First-principles data

We ran r2SCAN+U on CsRb2UCl6 (space group No. 14) and found that its enthalpy of formation is -2.3 eV atom⁻¹.
When Tl2NpCl6 (space group P21/c) is calculated with r2SCAN+rVV10, the enthalpy of formation is -1.8 eV atom⁻¹.
We ran r2SCAN on ThMn2Si2 (space group No. 139) and found that its enthalpy of formation is -0.6 eV atom⁻¹.
We ran r2SCAN on Y2CSe (space group No. 160) and found that its enthalpy of formation is -1.3 eV atom⁻¹.